At the r²SCAN level, Rb2NpIr3O12 (R-3m) shows a first-neighbor distance r(Ir–O) of 1.90 angstrom, a first-neighbor distance r(Np–O) of 2.06 angstrom and a first-neighbor distance r(Rb–O) of 3.12 angstrom.

According to r2SCAN+U, triclinic FeCaP₂O₇ (No. 2) has a first-neighbor distance r(P–O) of 1.51 angstrom, a first-neighbor distance r(Fe–O) of 2.01 angstrom and a first-neighbor distance r(Ca–O) of 2.28 angstrom.